{"compound": "hcp Y", "space_group": "P63/mmc", "system": "-1.5% uniaxial strain along [11-20]", "method": "MEAM (force field)", "remark": "without LO-TO splitting", "highest zone-center phonon [cm-1]": 140}
{"compound": "rock-salt ZrN", "method": "PW91", "remark": "without LO-TO splitting", "highest zone-center phonon [cm-1]": 476}
{"compound": "SbNbO4", "space_group": "Cmmm", "system": "at a pressure of 12 GPa", "method": "PET-OMat-S (machine-learned potential)", "remark": "without LO-TO splitting", "highest zone-center phonon [cm-1]": 617}
{"compound": "L12 ScAl3", "space_group": "Pm-3m", "method": "DFT (LDA)", "remark": "without LO-TO splitting", "highest zone-center phonon [cm-1]": 343}